DFT results

| compound | symmetry | functional | density of states within about 0.4 eV of the Fermi level [states/eV per atom] |
|---|---|---|---|
| Ti₂CN | C2/m | r2SCAN+D3(BJ)-ATM | 0.301 |